DFT results

| Compound | Symmetry | Case | Functional | Result |
|---|---|---|---|---|
| trigonal ZrW2S2Se4 | P-3m1 | - | rVV10 | density of states within about 0.2 eV of the Fermi energy 0.377 states/eV per atom; Hill-averaged shear modulus GH 28.67 GPa; polycrystalline Young's modulus (Hill) 70.40 GPa; elastic constant C11 123.6 GPa; elastic constant C12 20.03 GPa; elastic constant C13 19.31 GPa |
| tetragonal magnesium indium selenide (MgIn2Se4) | I422 | - | LDA | calculated Eg 0.00 eV |
| orthorhombic Ga5AlP4Sb2 | Pmm2 | +1.5% isotropic strain within the (001) plane | MACE-MPA-0 (machine-learned potential) | lowest ω_opt(Γ) (< 0 if imaginary) 52.97 cm⁻¹ |
| rhombohedral platinum mercury fluoride (PtHgF6) | R-3 | - | PBEsol | heat of formation -1.40 eV per atom |